RPBE//rev-vdW-DF2 run on TaH2Cp adsorbed on Si-terminated TaSi2(10-12) (remark: the same calculation in rev-vdW-DF2 missed its lab check; the surface itself rearranges) finished: ΔEf (vs. Ta(s), CH4(g), H2(g)) = 4.54 eV
CCSD(T)//PBE0-D3(BJ) run on the gas-phase reaction Mg(OiPr)2 → MgH(OiPr) + Me2CO (remark: not checked against measurements; the saddle lies below the separated products) finished: one-step enthalpic barrier at 298 K = 125.4 kJ mol⁻¹
LAK on r2SCAN geometries run on a-InGaZnO4 model prepared by cooling at 270 K/ps, O atom (bonded to 2 Ga and 2 Zn; 3.97 Å from the defect) at an O vacancy (charge +2; the missing O was bonded to 3 In and 1 Zn; nearest metals In at 1.8 Å, Zn at 2.2 Å, In at 2.4 Å, In at 2.6 Å and Zn at 3.3 Å) (remark: such values missed their lab check; a learned potential made the glass; includes a lasting rearrangement of the glass) finished: ¹⁷O C_Q = -2.86 MHz
ωB97M-V/C-PCM//B3LYP-D4 run on aqueous cleavage of the Si-H bond of Si(OSiH3)3-H (a cluster model of silicon's native oxide) by F⁻ with NH4⁺, associative route in 1 M pre-associated etchant with 3 extra explicit solvent waters (remark: this method missed its lab check) finished: relative Gibbs energy of the pre-reactive complex (25 °C, separated reactants as zero) = 35.0 kJ mol⁻¹, G_rel of the 1st TS (forming Si–F bond, 25 °C, zero at separated reactants) = 39.0 kJ mol⁻¹, G_rel of the intermediate (adduct, 25 °C, separated reactants as reference) = 26.4 kJ mol⁻¹, ΔG(TS2) vs. separated reactants (Si-H breaks, 2 H transfers, 25 °C) = 79.5 kJ mol⁻¹, Gibbs free energy of the product complex relative to the separated reactants at 25 °C = -64.9 kJ mol⁻¹
harmonic transition-state theory on rev-vdW-DF2 run on CH2CHC(ads) → CHCHC(ads) + H(ads) on Al-terminated Al3Ta(110) (remark: this method missed its lab check on barriers) finished: log10 of the forward rate coefficient in s⁻¹ at 200 °C = 1.8, log10 of the forward rate coefficient in s⁻¹ at 300 °C = 3.8, log10 of the forward rate coefficient in s⁻¹ at 400 °C = 5.2, log10 of the backward rate constant in site⁻¹ s⁻¹ at 300 °C and unit coverages = 5.3
hybrid DFT (HSE06) run on H_i near the a-Al2O3/a-InGaZn4O7 interface, host a-InGaZn4O7, depth from interface 1: 2.2 Å, bonded neighbors: 1 O at q = +1, 2 Ga at q = -1 (remark: one site in one model; one charge is only metastable; this method missed its lab check) finished: Fermi level above the amorphous Al2O3 VBM at which charge states +1 and -1 have equal formation energy = 3.36 eV, trap depth below the conduction band of amorphous Al2O3, +1/-1 transition = 2.08 eV
rev-vdW-DF2 run on RuCl(CO)/RuSi(110) (CsCl-type, Ru/Si-terminated) finished: net atoms-in-molecules (AIM) charge of the adsorbate = -0.94 e, ΔΦ_ads at an area of 0.97 nm² per adsorbate = 0.39 eV, maximum harmonic vibrational wavenumber of the adsorbate = 1912 cm⁻¹
transition-state theory on RPBE//r2SCAN+rVV10 run on (2×1) Si(100) with Cl on every dimer atom, one each, etch step (*Si)GeCl3 + Cl(g) → *Si• + GeCl4(g) (Cl• breaking the last Ge-Si back bond, from the Ge side; once the site has reacted with 2 Cl2; Ge in place of the reacting Si atom), in-plane supercell area: 1.18 nm2 (remark: r2SCAN+rVV10 missed its lab check on barriers; a lower path may exist; includes the strain of a crowded layer; semilocal DFT tends to lower or remove radicals' barriers; without the halogen atom's spin-orbit coupling) finished: log10 r (r in s⁻¹ per free site) from the gas phase at 1 Torr, 25 °C = -1.6, log10 r (r in s⁻¹ per free site) from the gas phase at 1 Torr, 250 °C = 0.9, log10 r (r in s⁻¹ per free site) from the gas phase at 1 Torr, 600 °C = 2.3
DFT (r2SCAN) run on amorphous phase of In-Ga-Zn-O with 2:2:1 cation stoichiometry, O atom (bonded to 2 In and 1 Ga; 3.18 Å from the defect) at interstitial H (charge +1; as a hydroxyl; nearest metals Zn at 2.4 Å, Zn at 2.4 Å, In at 2.7 Å, In at 3.4 Å and Ga at 3.5 Å) (remark: not checked against measurements; a learned potential made the glass; without the cell's charged background, about 0.2 eV higher per unit of positive charge; with the core hole its sign may differ) finished: initial-state chemical shift of the O 1s binding energy from its mean in the defect-free film = -0.46 eV, O 1s binding energy shift in the initial-state approximation, relative to the same atom without the defect = 0.03 eV
DFT-LDA run on tetragonal (P42/nmc) Hf0.5Zr0.5O2 with Y on 6.25% of the cation sites and compensating vacancies on 1.56% of the O sites, stress-free, one quasi-random Hf15Zr15Y2O63 cell (remark: the same calculation in r2SCAN+rVV10 missed its lab check) finished: relative energy (polar Pca2_1 phase = 0) = 1.6 meV per formula unit
DFT (r2SCAN) run on amorphous In-Ga-Zn oxide (In:Ga:Zn = 1:2:1), O atom (bonded to 1 In and 3 Ga; 3.13 Å from the defect) at an O vacancy holding one H (charge -1; as H on metal; the missing O was bonded to 1 In and 2 Ga; nearest metals In at 1.6 Å, Ga at 1.7 Å, Ga at 2.0 Å, Zn at 3.4 Å and In at 3.8 Å) (remark: not checked against measurements; a learned potential made the glass; metals trap two of the electrons, and in HSE06 such forms are almost never as stable as charge +1; without the cell's charged background, about 0.2 eV higher per unit of positive charge; with the core hole its sign may differ) finished: initial-state chemical shift of the O 1s binding energy from its mean in the defect-free film = 0.05 eV, O 1s binding energy shift in the initial-state approximation, relative to the same atom without the defect = 0.11 eV
one-shot HSE06 on r2SCAN+rVV10 orbitals and geometries run on a free-standing (001) film of 6 cation layers cut from tetragonal (P42/nmc) Hf0.5Zr0.5O2, indexed on a 3.6 × 3.6 × 5.2 Å cell, Hf and Zr in alternate planes, with 1 NH3 taken up on each face per 26 Å² cell (remark: not checked against measurements; the film left that phase as it relaxed, and what it became depends on the search; sensitive to the arrangement of H; the k-mesh can miss a band edge) finished: ionisation potential averaged over the two faces = 6.09 eV, electron affinity averaged over both surfaces = 0.33 eV, calculated E_gap (counting any surface states) = 5.76 eV
LAK on r2SCAN geometries run on amorphous In-Ga-Zn oxide (In:Ga:Zn = 2:1:1), In atom (neighbours O at 2.04, 2.08, 2.10 and 2.34 Å; H at 1.88 Å; nearest metal Ga at 3.14 Å; 1.88 Å from the defect) at an O vacancy holding two H (charge +2; as one H on metal and a hydroxyl; the missing O was bonded to 4 In; nearest metals In at 2.0 Å, In at 2.3 Å, In at 2.4 Å, In at 2.7 Å and In at 3.6 Å) (remark: such values missed their lab check, which had only other elements; a learned potential made the glass) finished: C_Q (e²qQ/h) of ¹¹⁵In = -142 MHz, ηQ = 0.56
transition-state theory on rev-vdW-DF2//r2SCAN+rVV10 run on bare W(110), reaction Hf(NMe2)4 → C8H23HfN4* + H* (by C-H scission; Hf(NMe2)4 = tetrakis(dimethylamido)hafnium) at a full inhibitor layer of pyrrole (bound by pyrrole → C4H4N* + ½ H2; 4.7 per nm²), 1.48 nm² cell, gas at 10 Pa (remark: not checked against measurements; an unconfirmed saddle; with estimated vibrations) finished: log10 k_fwd (k_fwd in s⁻¹, adsorbed reactant) at 250 °C = -9.1
DD-PBE0 run on Cl-doped amorphous Ga-Zn-O (one Cl_O, Ga:Zn = 1:1), O position with first-shell Ga at 1.92, 1.96 Å and Zn at 2.00, 2.21 Å in the undefected host, EF at the CB minimum, (1/2)Cl2 and (1/2)O2 as energy references (remark: a learned potential made the glass; not checked against measurements; one site in one model) finished: formation energy at charge +1 = 2.46 eV
B3LYP-D4/C-PCM with 12 explicit outer waters run on aqueous [Co(SO4)(OH)(H2O)4]⁻, octahedral, quartet, ligand bound by 1 sulfuryl O; ligand, in any protonation state: sulfate finished: mean bond length from Co to the ligand's sulfuryl O = 2.107 Å, mean Co–O(hydroxido) bond length = 2.036 Å, mean Co–O(water) bond distance = 2.179 Å, number of H-bonds donated to outer-shell waters = 6, number of hydrogen bonds accepted from outer-sphere water molecules = 8
rev-vdW-DF2 run on cyclo[CH2CH2CH2CHCH] surface species on iridium (211) finished: smallest bond length between C of the adsorbate and Ir of the surface = 2.13 Å, smallest bond length between H of the adsorbate and Ir of the surface = 1.92 Å, C-H bond length of the adsorbed species = 1.17 Å, length of the longest C-C bond within the adsorbed species = 1.54 Å
r2SCAN on r2SCAN+rVV10 geometries run on hexagonal 2H-WSe2 (P63/mmc) with W sites 2% occupied by Ta (3.2×10²⁰ dopants/cm³), bulk layered host at its undoped r2SCAN+rVV10 lattice constants, regularly spaced neutral dopants, without spin-orbit effects (remark: the same calculation in HSE06 missed its lab check; the sampled k-points may miss some valleys) finished: optical effective mass of the undoped host with the same number of holes in a jellium background = 0.858 m_e, ħω_p (unscreened, undoped host with jellium background, equal hole density) = 0.720 eV
r2SCAN+rVV10 run on bare Pt(111) slab, reaction Hf(NMe2)4 → Hf(NMe2)3* + NMe2* (Hf(NMe2)4 = tetrakis(dimethylamido)hafnium) at a full inhibitor layer of butanethiol (bound by BuSH → C4H9S* + ½ H2; 5.4 per nm²), less one molecule per cell,, 1.67 nm² periodic slab model (remark: a surface atom is drawn up, over an unknown barrier; an unconfirmed saddle; the inhibitors move aside, over an unknown barrier) finished: Hf–N distance between the reacting atoms in the transition state = 2.85 Å, Hf–Pt distance between the reacting atoms in the transition state = 2.83 Å, N–Pt distance between the reacting atoms in the transition state = 2.68 Å
TASK on r2SCAN+rVV10 geometries run on ferroelectric Pca2_1 Hf0.5Zr0.5O2(001) film sandwiched between W(110) electrodes under short-circuit conditions, 8 cation planes thick, ordered alloy, bcc W strained to fit the film, abrupt single-domain model, polarization counted from cubic fluorite, with 1/2 O added and 1/2 H added for each outermost cation at its top interface, polarized toward the top interface (remark: not checked against measurements) finished: out-of-plane electric field E_film (negative if opposed to the polarization P) = 0.5 MV/cm
r2SCAN ΔSCF on HSE06 geometries run on SiO2 on the {0001} faces of 4H-SiC (structural model 2), C atom (bonded to 4 Si at 1.89 to 1.94 Å; 1.9 Å from the defect's centre; 1.3 Å into the 4H-SiC from the interface at the Si face (0001) of 4H-SiC) at a Si dangling bond (backed by three C) (charge 0; spin moment 1 μB; 0.8 Å into the 4H-SiC from the interface at the Si face (0001) of 4H-SiC) in a stack (remark: atoms' shifts narrowly missed their lab check; one small model of the interface; the mean of any spin-split line) finished: EB(C 1s, with defect) − EB(C 1s, same atom without defect) = 0.06 eV
r2SCAN+rVV10 run on wurtzite polymorph of AlN with 4.17 vacancies per 100 cation sites charge-balanced by 4.17 vacancies per 100 N sites, unstrained single-domain Al46N46 supercell finished: stress-form piezoelectric constant (e33) = 1.52 C m⁻², stress-form piezoelectric constant (e31) = -0.56 C m⁻², stress-form piezoelectric constant (e15) = -0.25 C m⁻², substrate-clamped piezoelectric coefficient (e31,f) = -1.05 C m⁻²
harmonic transition-state theory on r2SCAN+rVV10//rev-vdW-DF2 run on dissociation of adsorbed cyclo[C(CHCH2)CHCHCHCH] into cyclo[C(CHCH)CHCHCHCH]* and H* on Mo(110) (remark: the same calculation in rev-vdW-DF2 missed its lab check on barriers) finished: log10 of the forward rate coefficient in s⁻¹ at 200 °C = 6.7, log10 of the forward rate coefficient in s⁻¹ at 300 °C = 7.8, log10 of the forward rate coefficient in s⁻¹ at 400 °C = 8.6, log10 of the backward rate constant in site⁻¹ s⁻¹ at 300 °C and unit coverages = 2.6
RPBE//rev-vdW-DF2 run on reaction Ru(cod)(CO)3(g) + 22 O3(g) → Ru(s) + 8 CO2(g) + 3 CO(g) + 22 O2(g) + 6 H2O(g), cod: 1,5-cyclooctadiene (remark: this method missed its lab check, putting depositions too far uphill) finished: reaction energy (electronic) = -75.64 eV, reaction free energy at 200 °C with each gas at 1 bar = -86.74 eV, reaction free energy at 300 °C with each gas at 1 bar = -89.09 eV, reaction free energy at 400 °C with each gas at 1 bar = -91.38 eV
PBEsol ΔSCF on HSE06 geometries run on HfO2 (monoclinic, (001) orientation) on SiO2 (amorphous), Si atom (bonded to 2 O at 1.67 to 2.00 Å and 1 Si at 2.58 Å; 3.3 Å from the defect's centre; 2.6 Å into the amorphous SiO2 from the interface) at interstitial Hf (charge -2; 1.1 Å into the amorphous SiO2 from the interface) in a stack (remark: atoms' shifts narrowly missed their lab check; one small model of the interface; includes a wider rearrangement of the stack; atoms move off their sites; the frozen core made Si's shifts 12% too large in test molecules) finished: Si 2p chemical shift from the average binding energy in the bulk-like region of the amorphous SiO2 in the absence of the defect = -4.40 eV, ΔE_init(Si 2p) relative to the mean binding energy inside defect-free a-SiO2 = -2.95 eV, final-state shift ΔEFS(Si 2p) vs. the mean line inside a-SiO2 without the defect = -1.45 eV
r2SCAN with half a core hole run on amorphous phase of In-Ga-Zn-O with 5:1:3 cation stoichiometry, O atom (neighbours In at 2.05 Å (which has 5 O), In at 2.10 Å (6 O), In at 2.12 Å (6 O)), quenched structure 3, no defects, broadening of 1 eV, energy axis shifted so the ZnO peak matches experiment (remark: such values missed their lab check; a learned potential made the glass) finished: O K-edge onset energy (σ = 0.25 Mb) = 531.12 eV, spectral centroid Ec of the oxygen K-edge absorption in the range 528 to 548 eV = 538.50 eV, E_peak (O K-edge XAS, peak 1 of 3) = 533.2 eV, hν at the 2nd of 3 O K-edge absorption maxima = 536.5 eV, O K-edge absorption peak energy (3rd of 3 peaks) = 539.4 eV
transition-state theory on rev-vdW-DF2 with r2SCAN+rVV10's prefactor run on one adsorbed Al atom on the bare (110) surface of NiAl (remark: the same calculation in r2SCAN+rVV10 missed its lab check on barriers) finished: surface-diffusion hop rate per path, second-lowest-barrier direction, 25 °C = 1100 s⁻¹, surface-diffusion hop rate per path, second-lowest-barrier direction, 100 °C = 93000 s⁻¹, surface-diffusion hop rate per path, second-lowest-barrier direction, 250 °C = 1.4e+07 s⁻¹, surface-diffusion hop rate per path, second-lowest-barrier direction, 400 °C = 2.4e+08 s⁻¹
HSE06 on r2SCAN geometries run on a-In-Zn-O (cation ratio In:Zn = 5:1), In atom (bonded to 5 O; 3.03 Å from the defect) at an O vacancy holding two H (charge +2; as one H on metal and a hydroxyl; the missing O was bonded to 4 In and 1 Zn; nearest metals Zn at 2.0 Å, In at 2.3 Å, In at 2.6 Å, In at 2.7 Å and In at 2.8 Å) (remark: such values missed their lab check, which had only other elements; a learned potential made the glass) finished: C_Q (e²qQ/h) of ¹¹⁵In = 350 MHz
r2SCAN ΔSCF on r2SCAN+rVV10 geometries run on La2O3(0001) (hexagonal phase, clean surface), C atom (in C2H3O2; bonded to 3 H and C) of reacted acetic acid (split into C2H3O2 (on La) and H (on O)), surface coverage 0.83 nm⁻² (remark: its lab check passed, but had no case like this; other products may be lower; a little less sure, as it converged slowly) finished: C 1s core-level binding energy (CLBE, from the surface's pre-adsorption vacuum level, aligned to one measured peak) = 290.15 eV
optB88-vdW//rev-vdW-DF2 run on surface decomposition of PH2* to PH* + H* on the Al termination of θ-CuAl2(001) (remark: the same calculation in rev-vdW-DF2 missed its lab check) finished: forward barrier Ea,fwd, referenced to the adsorbed reactant = 0.45 eV
r2SCAN+SOC run on Ca2Zn3Sn6 (Cmcm), r2SCAN structure, axes c < a < b finished: average Fermi velocity = 5.74 ×10⁵ m/s
DFT (r2SCAN) run on monoclinic ZrO2 (P21/c), C_i, charge +4, C1 symmetry, local vibrational mode: the 3rd highest of 4, mostly of atoms other than the defect's C (remark: its lab check passed, but had no case like this; the structure may be metastable in r2SCAN) finished: harm. freq. = 1092 cm⁻¹